Calculated properties

bare Co(0001), surface Co atom (bonded to 9 Co, and to Cl and Ti of the adsorbate; 0.2 Å above the adsorbate-free surface's top heavy atom) beside the adsorbed product of the step TiCl4 → TiCl3* + Cl*, coverage 1.19 per nm² / r2SCAN ΔSCF on r2SCAN+rVV10 geometries (remark: its lab check passed, but had no case like this; the product may have lower forms; about the mean of a spin-split line) / Co 2p3/2 binding energy shift relative to the substrate peak: -0.12 eV / initial-state Co 2p3/2 chemical shift referenced to the substrate signal: -0.17 eV / Co 2p3/2 core-level shift from the substrate line (final-state part only): 0.05 eV
MoC (P-6m2), silver at an interstitial site (Ag_i) / PBEsol on r2SCAN geometries (remark: not checked against measurements; it pushes an atom of C off its site) / dissolution energy of Ag, referenced to bulk Ag: 11.19 eV
amorphous SiO2 terminated with free OH groups at 1.4 per nm², etch step (*O)2Si(OH)2 + H2O(g) → (*O)Si(OH)3 + *OH (H2O breaking the Si-O back bond; once the site has reacted with 1 H2O), at the Si that starts bonded to O at 1.61, O at 1.63, O at 1.63 and O at 1.64 Å, whose 1.61 Å bond breaks, 1.45 nm² cell / RPBE//r2SCAN+rVV10 (remark: r2SCAN+rVV10 missed its lab check on barriers; one patch of a glass that a learned potential made; one site of one small amorphous model; the surface is metastable, as it has a lower form) / energy barrier from the adsorbed reactants to the transition state: 1.74 eV / transition state energy ETS referenced to the free reactants: 1.60 eV / reverse barrier: 1.36 eV
baddeleyite-type HfO2, strontium–lithium defect pair (Sr_Hf–Li_i), net spin 1 μB at charge 0 and 0 μB at charge -1, in a metastable form at charge -1 / HSE06 (remark: one charge is never the lowest (negative U); such barriers missed their lab check, and real ones can be far lower) / classical electron trapping barrier from configuration-coordinate potential energy curves, defect charge 0 before capture: 1.29 eV
Y2Si2O7 in the amorphous state, reaction Si-O + NH3 → Si-NH2 + H-O of one molecule with one Si-O bond, at one 1.67 Å bond picked as typical, with the attacked Si bonded to 4 O, and the leaving O to 2 Si at an angle of 123° to the bond / PBE0-D3(BJ) on r2SCAN+rVV10 geometries (remark: a learned potential made the glass) / calculated Eg(Γ) before the molecule arrives: 6.87 eV / calculated zone-centre energy gap of the cell before the neighbouring molecule reacts: 6.83 eV / calculated transition-state band gap at Γ: 6.77 eV / calculated supercell band gap at Γ in the product state: 6.78 eV
the reaction SiHOC(CH3)(CHC(CH3)(O))* → acac* + SiH* on Ir(100), acac: acetylacetonate / rev-vdW-DF2 (remark: not checked against measurements) / energy of reaction with all species adsorbed separately: -0.55 eV
Au_n (n = 6) on bare rutile-phase TiO2(110), unreacted with the surface / rev-vdW-DF2 (remark: the same calculation in r2SCAN+rVV10 missed its lab check; depends on the slab's thickness) / E(heaped or upright) − E(flat-lying): -0.26 eV
RhSi (Pnma), cobalt diffusing interstitially, axes b < a < c / RPBE on r2SCAN geometries (remark: not checked against measurements) / diffusion barrier along [010]: 1.63 eV / Em in the (100) plane: 2.33 eV / migration barrier in all three dimensions: 2.33 eV / solution energy at the highest saddle point, relative to bulk Co: 3.20 eV
beta-Si3N4, magnesium–silicon defect pair (Mg_Si–Si_N), charge -1, on the N site with 3 Si at 1.73 Å, atom: Si with 2 N at 2.11 to 2.71 Å, 2 Si at 2.18 to 2.19 Å and 1 Mg at 2.50 Å, part of the defect / r2SCAN / ground-state partial charge on silicon from Bader analysis: 1.06 e / defect-induced change in the Bader charge on silicon: -2.02 e
Si, bismuth–silicon defect pair (Bi_Si–Si_i), charge 0, spin 1/2, about Cs symmetry, nucleus: Si with 3 Si at 2.29 to 2.34 Å and 1 Bi at 2.53 Å, part of the defect, 2.53 Å from the atom with the most spin / DD-PBE0 on HSE06 geometries (remark: the isotropic part lacks core polarization) / ²⁹Si isotropic hyperfine coupling constant: 5.59 MHz / A_dip(²⁹Si) (A∥ = A_iso + 2A_dip): -1.14 MHz
cubic Y2O3 (Ia-3), Ca on Y's site next to Zr on Y's site, charge -1, spin 1/2, on the Y site with 6 O at a mean 2.28 Å and the Y site with 6 O at a mean 2.28 Å, about C1 symmetry, nucleus: Y with 6 O at 2.27 to 2.33 Å, 3.82 Å from the atom with the most spin / HSE06 (remark: hardly checked against measurements for such a metal; the orbital term is left out, and may be large; the isotropic part lacks core polarization) / smallest-magnitude principal value of the ⁸⁹Y hyperfine tensor: -16.9 MHz / yttrium-89 principal hyperfine coupling of intermediate magnitude: -17.1 MHz / ⁸⁹Y principal hyperfine coupling constant (largest in magnitude): -20.5 MHz
vapor-phase protolysis MoO2F2 + (CH3)2NNH2 -> MoO2(CH3N(CH3)NH)F + HF / ωB97M-V//ωB97X-D3(BJ) / Eckart tunnelling correction κ for the highest-energy TS at 100 °C: 1 / Eckart tunnelling correction κ for the highest-energy TS at 200 °C: 1 / Eckart tunnelling correction κ for the highest-energy TS at 300 °C: 1 / Eckart tunnelling correction κ for the highest-energy TS at 400 °C: 1
layered hexagonal (held flat) GaN with Fe on 8.33% of the cation sites, stress-free, one quasi-random Ga44Fe4N48 cell / r2SCAN (remark: not checked against measurements) / a-axis lattice parameter: 3.312 angstrom / lattice parameter c: 4.716 angstrom
cassiterite (SnO2), antimony–zinc defect pair (Sb_Sn–Zn_Sn), charge +1, spin 1, about C1 symmetry / r2SCAN on HSE06 geometries / total spin population on the O atoms: 2.03 electrons / total spin population on the Sb atoms: 0.00 electrons / total spin population on the Sn atoms: -0.04 electrons / total spin population on the Zn atoms: 0.01 electrons
amorphous-phase Ru36Si24O40, melt-quenched, atoms at rest / r2SCAN + Kubo-Greenwood on PBEsol geometries (remark: this method missed its lab check on glasses; the true value may be far higher, owing to localization; glasses richer in Si come out far too low; its elements have begun to separate, so it may depend on the cell's size; a learned potential made the glass) / residual (temperature-independent) part of the resistivity: 502 uOhm cm
formation of Si(CH3)3 and GeH3Cl from SiCl(CH3)3 and GeH3 via gas-phase abstraction / CCSD(T)//ωB97X-D3(BJ) / enthalpy change from reactants to products at 298 K: 84.6 kJ mol⁻¹